First-principles data

Ti2Po (P4/nmm) / r2SCAN / magnetic moment per atom 0.00 μB/atom